Computed values

R-3m Sb(0001) on P63/mmc Ta3AlC2(0001)
functional: r2SCAN+rVV10
ideal work of separation (W_sep): 2.14 J/m2
smallest cross-interface atomic separation: 2.71 Å
contact potential difference: -1.04 eV